{"compound": "KPaPuS4", "space_group": "Imma", "method": "r2SCAN+rVV10", "potassium 3p occupation number per atom": 6.0, "occupied K 3p band center relative to the valence band maximum [eV]": -14.52, "protactinium 6d occupation number per atom": 2.3, "protactinium 5f occupation number per atom": 1.8, "occupied Pa 5f band center relative to the valence band maximum [eV]": -1.32, "plutonium 6d occupation number per atom": 1.9}
{"compound": "Rb2TeCl2F4", "space_group": "I4/mmm", "method": "r2SCAN+rVV10", "rubidium 4p occupation number per atom": 6.0, "occupied Rb 4p band center relative to the valence band maximum [eV]": -9.13, "tellurium 5s occupation number per atom": 1.8, "occupied Te 5s band center relative to the valence band maximum [eV]": -8.61, "tellurium 5p occupation number per atom": 1.6, "occupied Te 5p band center relative to the valence band maximum [eV]": -5.72}
{"compound": "ScTiAl2", "space_group": "P4/mmm", "method": "DFT-r2SCAN", "scandium 3d occupation number per atom": 2.0, "occupied Sc 3d band center relative to the Fermi level [eV]": -1.61, "titanium 3d occupation number per atom": 3.0, "occupied Ti 3d band center relative to the Fermi level [eV]": -1.46, "aluminum 3p occupation number per atom": 2.4, "occupied Al 3p band center relative to the Fermi level [eV]": -2.77}
{"compound": "NbRhSn half-Heusler", "method": "DFT-r2SCAN", "niobium 4d occupation number per atom": 4.1, "occupied Nb 4d band center relative to the valence band maximum [eV]": -1.84, "rhodium 4d occupation number per atom": 8.3, "occupied Rh 4d band center relative to the valence band maximum [eV]": -2.82, "tin 5s occupation number per atom": 1.3, "occupied Sn 5s band center relative to the valence band maximum [eV]": -7.56}
{"compound": "TlInAt2", "space_group": "R-3m", "method": "r2SCAN+rVV10", "indium 5p occupation number per atom": 1.0, "occupied In 5p band center relative to the valence band maximum [eV]": -3.47, "astatine 6p occupation number per atom": 5.1, "occupied At 6p band center relative to the valence band maximum [eV]": -2.32}
{"compound": "Ca4IrIn", "space_group": "C2/c", "method": "DFT-r2SCAN", "iridium 5d occupation number per atom": 8.8, "occupied Ir 5d band center relative to the Fermi level [eV]": -2.14, "indium 5s occupation number per atom": 1.7, "occupied In 5s band center relative to the Fermi level [eV]": -5.26, "indium 5p occupation number per atom": 3.6, "occupied In 5p band center relative to the Fermi level [eV]": -1.15}
{"compound": "EuCuTeF", "space_group": "P4/nmm", "method": "DFT-r2SCAN", "europium 5d occupation number per atom": 0.9, "occupied Eu 5d band center relative to the valence band maximum [eV]": -5.17, "europium 4f occupation number per atom": 7.0, "occupied Eu 4f band center relative to the valence band maximum [eV]": -0.12, "copper 3d occupation number per atom": 9.8, "occupied Cu 3d band center relative to the valence band maximum [eV]": -3.25}
{"compound": "CuNbO3", "space_group": "Pnma", "method": "DFT-r2SCAN", "copper 3d occupation number per atom": 9.7, "occupied Cu 3d band center relative to the valence band maximum [eV]": -0.91, "niobium 4d occupation number per atom": 2.6, "occupied Nb 4d band center relative to the valence band maximum [eV]": -5.68, "oxygen 2p occupation number per atom": 4.9, "occupied O 2p band center relative to the valence band maximum [eV]": -4.87}
{"compound": "Mg2Rh2Ge", "space_group": "P4/mbm", "method": "DFT-r2SCAN", "rhodium 4d occupation number per atom": 8.7, "occupied Rh 4d band center relative to the Fermi level [eV]": -2.95, "germanium 4s occupation number per atom": 1.5, "occupied Ge 4s band center relative to the Fermi level [eV]": -9.80, "germanium 4p occupation number per atom": 3.1, "occupied Ge 4p band center relative to the Fermi level [eV]": -4.24}
{"compound": "Zr3NiAs2", "space_group": "Pnma", "method": "DFT-r2SCAN", "arsenic 4p occupation number per atom": 3.8, "occupied As 4p band center relative to the Fermi level [eV]": -4.36}
{"compound": "Sc4Rh5In", "space_group": "P4/mmm", "method": "DFT-r2SCAN", "indium 5p occupation number per atom": 2.1, "occupied In 5p band center relative to the Fermi level [eV]": -3.81}
{"compound": "ZrMnNi", "space_group": "Amm2", "method": "DFT-r2SCAN", "zirconium 4d occupation number per atom": 3.2, "occupied Zr 4d band center relative to the Fermi level [eV]": -2.13, "manganese 3d occupation number per atom": 5.7, "occupied Mn 3d band center relative to the Fermi level [eV]": -2.47, "nickel 3d occupation number per atom": 8.8, "occupied Ni 3d band center relative to the Fermi level [eV]": -2.32}
{"compound": "C12H18Co3N4O18", "space_group": "P-1", "method": "r2SCAN+U+rVV10", "carbon 2p occupation number per atom": 2.1, "occupied C 2p band center relative to the valence band maximum [eV]": -5.86, "oxygen 2p occupation number per atom": 4.9, "occupied O 2p band center relative to the valence band maximum [eV]": -4.13}
{"compound": "TiMoAs", "space_group": "P-62m", "method": "DFT-r2SCAN", "arsenic 4p occupation number per atom": 3.6, "occupied As 4p band center relative to the Fermi level [eV]": -4.63}
{"compound": "Ca3Ag2Sn", "space_group": "P4/mmm", "method": "DFT-r2SCAN", "silver 4d occupation number per atom": 9.9, "occupied Ag 4d band center relative to the Fermi level [eV]": -4.99, "tin 5s occupation number per atom": 1.8, "occupied Sn 5s band center relative to the Fermi level [eV]": -7.09, "tin 5p occupation number per atom": 3.6, "occupied Sn 5p band center relative to the Fermi level [eV]": -1.90}
{"compound": "LaPd2Sn", "space_group": "Pnma", "method": "DFT-r2SCAN", "tin 5s occupation number per atom": 1.3, "occupied Sn 5s band center relative to the Fermi level [eV]": -7.96, "tin 5p occupation number per atom": 2.8, "occupied Sn 5p band center relative to the Fermi level [eV]": -2.87}
{"compound": "SrAu7In2Si2", "space_group": "C2/m", "method": "DFT-r2SCAN", "silicon 3p occupation number per atom": 3.2, "occupied Si 3p band center relative to the Fermi level [eV]": -4.43}
{"compound": "Rb2AgMgCl5", "space_group": "Cmc21", "method": "r2SCAN+rVV10", "rubidium 4p occupation number per atom": 6.0, "occupied Rb 4p band center relative to the valence band maximum [eV]": -9.57, "silver 4d occupation number per atom": 9.9, "occupied Ag 4d band center relative to the valence band maximum [eV]": -1.90, "chlorine 3p occupation number per atom": 5.7, "occupied Cl 3p band center relative to the valence band maximum [eV]": -2.48}
{"compound": "magnesium aluminum oxide (MgAl2O4)", "space_group": "R3m", "method": "DFT-r2SCAN", "aluminum 3p occupation number per atom": 0.7, "occupied Al 3p band center relative to the valence band maximum [eV]": -3.76, "oxygen 2p occupation number per atom": 5.3, "occupied O 2p band center relative to the valence band maximum [eV]": -2.60}
{"compound": "Ti4NbN2", "space_group": "R-3m", "method": "DFT-r2SCAN", "titanium 3d occupation number per atom": 2.7, "occupied Ti 3d band center relative to the Fermi level [eV]": -2.15, "niobium 4d occupation number per atom": 4.3, "occupied Nb 4d band center relative to the Fermi level [eV]": -1.51, "nitrogen 2p occupation number per atom": 4.1, "occupied N 2p band center relative to the Fermi level [eV]": -5.45}
{"compound": "C12H8CuN4S2", "space_group": "C2/c", "method": "r2SCAN+rVV10", "copper 3d occupation number per atom": 9.2, "occupied Cu 3d band center relative to the valence band maximum [eV]": -2.65, "carbon 2p occupation number per atom": 2.6, "occupied C 2p band center relative to the valence band maximum [eV]": -5.15, "nitrogen 2p occupation number per atom": 3.7, "occupied N 2p band center relative to the valence band maximum [eV]": -4.44}
{"compound": "La8NiAl2", "space_group": "C2/m", "method": "DFT-r2SCAN", "aluminum 3p occupation number per atom": 2.1, "occupied Al 3p band center relative to the Fermi level [eV]": -1.33}
{"compound": "Na2TiSe3", "space_group": "C2/m", "method": "DFT-r2SCAN", "titanium 3d occupation number per atom": 2.5, "occupied Ti 3d band center relative to the valence band maximum [eV]": -2.49, "selenium 4p occupation number per atom": 4.9, "occupied Se 4p band center relative to the valence band maximum [eV]": -2.15}
{"compound": "Bi2Sn3Se6", "space_group": "R-3m", "method": "r2SCAN+rVV10", "selenium 4p occupation number per atom": 4.5, "occupied Se 4p band center relative to the valence band maximum [eV]": -3.08}
{"compound": "Cu2Zn(SO3)2·2H2O", "space_group": "P21/c", "method": "DFT-r2SCAN", "copper 3d occupation number per atom": 9.7, "occupied Cu 3d band center relative to the valence band maximum [eV]": -0.78, "zinc 3d occupation number per atom": 10, "occupied Zn 3d band center relative to the valence band maximum [eV]": -5.67, "hydrogen 1s occupation number per atom": 0.3, "occupied H 1s band center relative to the valence band maximum [eV]": -8.85}
{"compound": "V10Ga6C", "space_group": "P-31m", "method": "DFT-r2SCAN", "vanadium 3d occupation number per atom": 3.9, "occupied V 3d band center relative to the Fermi level [eV]": -1.60, "gallium 4s occupation number per atom": 1.1, "occupied Ga 4s band center relative to the Fermi level [eV]": -6.90, "gallium 4p occupation number per atom": 2.5, "occupied Ga 4p band center relative to the Fermi level [eV]": -2.82}
{"compound": "KIr(HF2)F4", "space_group": "P1", "method": "DFT-r2SCAN", "potassium 3p occupation number per atom": 6.0, "occupied K 3p band center relative to the valence band maximum [eV]": -11.83, "iridium 5d occupation number per atom": 6.5, "occupied Ir 5d band center relative to the valence band maximum [eV]": -3.21, "hydrogen 1s occupation number per atom": 0.3, "occupied H 1s band center relative to the valence band maximum [eV]": -9.52}
{"compound": "MnSbS2Br", "space_group": "C2/m", "method": "r2SCAN+rVV10", "manganese 3d occupation number per atom": 5.3, "occupied Mn 3d band center relative to the valence band maximum [eV]": -2.76, "antimony 5s occupation number per atom": 1.9, "occupied Sb 5s band center relative to the valence band maximum [eV]": -8.47, "antimony 5p occupation number per atom": 2.3, "sulfur 3p occupation number per atom": 4.7}
{"compound": "Fr2NaScBr6", "space_group": "Fm-3m", "method": "r2SCAN+rVV10", "scandium 3d occupation number per atom": 1.5, "bromine 4p occupation number per atom": 5.6, "occupied Br 4p band center relative to the valence band maximum [eV]": -1.22}
{"compound": "ordered TaSe1.5S0.5", "space_group": "P-6m2", "method": "r2SCAN+rVV10", "tantalum 5d occupation number per atom": 3.8, "selenium 4p occupation number per atom": 4.3, "occupied Se 4p band center relative to the Fermi level [eV]": -3.13, "sulfur 3p occupation number per atom": 4.5, "occupied S 3p band center relative to the Fermi level [eV]": -3.43}
{"compound": "Ca5CrN5", "space_group": "C2/m", "method": "DFT-r2SCAN", "chromium 3d occupation number per atom": 4.2, "occupied Cr 3d band center relative to the valence band maximum [eV]": -4.68, "nitrogen 2p occupation number per atom": 4.5, "occupied N 2p band center relative to the valence band maximum [eV]": -2.96}
{"compound": "tantalum oxide phosphate (TaO(PO4))", "space_group": "Pnma", "method": "DFT-r2SCAN", "tantalum 5d occupation number per atom": 2.3, "occupied Ta 5d band center relative to the valence band maximum [eV]": -4.27, "phosphorus 3p occupation number per atom": 1.0, "occupied P 3p band center relative to the valence band maximum [eV]": -5.51, "oxygen 2p occupation number per atom": 5.0, "occupied O 2p band center relative to the valence band maximum [eV]": -2.99}